We ran r²SCAN with HSE06 band edges on bromine replacing tellurium in orthorhombic iron ditelluride and found that its number of unpaired spins in charge state +1 is 0.00, its number of unpaired spins in charge state 0 is 1 and its number of unpaired spins in charge state -1 is 0.00.